Calculated properties

Hg_Ag in chalcopyrite silver aluminum sulfide (1 in 8) was studied in r²SCAN+SOC (remark: doubtful: it includes the strain energy of another functional's geometry), where its substitution energy E_sub equals 1.44 eV.

Cl substituting for C (site 3 of 3) in Hf4Ti4C5 in R3m (1 in 10) was studied in PET-MAD-S 1.6 (machine-learned potential), where its substitution energy E_sub equals 0.55 eV.

As substituting for Sc in rock-salt ScS in Fm-3m (1 in 16) was studied in HSE06, where its substitution energy E_sub equals 6.62 eV.

Within PBEsol, Al substituting for Sc (4-fold site) in Sc5AgSe8 in I-4m2 (1 in 10) is found to have a substitution energy E_sub of 1.64 eV.

Within r2SCAN, Cd substituting for Bi in LaNiBi in P63/mmc (1 in 12) is found to have a substitution energy E_sub of 1.87 eV.

Zn substituting for Cu in Cu2Al3 in P-3m1 (1 in 12) was studied in LDA (remark: doubtful: it includes the strain energy of another functional's geometry), where its substitution energy E_sub equals 1.09 eV.

Within LDA, La_Ba in BaYBSe4 in P21/m, No. 11 (1 in 8) (remark: doubtful: it includes the strain energy of another functional's geometry) is found to have a substitution energy E_sub of 1.00 eV.

O_Se (site 2 of 2) in 4H(b)-tantalum diselenide (1 in 24) was studied in MS-PBEl (remark: doubtful: it includes the strain energy of another functional's geometry), where its substitution energy E_sub equals -1.84 eV.

Within HSE06, F_O in Zr3NbO in R-3m, No. 166 (1 in 7) is found to have a substitution energy E_sub of 2.44 eV.

Within r²SCAN+D3(BJ)-ATM, Br_O (site 2 of 4) in silica in Cc, No. 9 (1 in 24) is found to have a substitution energy E_sub of 6.15 eV.

F substituting for B in NiB in Cmcm (1 in 12) was studied in r²SCAN-L (remark: doubtful: it includes the strain energy of another functional's geometry), where its substitution energy E_sub equals 0.28 eV.

Within r²SCAN+rVV10, Pb_In in Mg3In in P63/mmc, No. 194 (1 in 12) (remark: doubtful) is found to have a substitution energy E_sub of 0.15 eV.

Within HSE06, Zr substituting for Hf in Ba2LaHfO6 in C2/m (1 in 4) is found to have a substitution energy E_sub of 0.19 eV.

Within r²SCAN+rVV10, Pb_Ta in Ta2GaC MAX phase in P63/mmc, No. 194 (1 in 16) is found to have a substitution energy E_sub of 5.27 eV.

Within r2SCAN, Pb substituting for In in InGaS3 in P61 (1 in 6) is found to have a substitution energy E_sub of 1.55 eV.

Hg_In (10-fold site) in BaRh2In9 in P6/mmm, No. 191 (1 in 18) was studied in PBEsol, where its substitution energy E_sub equals -0.03 eV.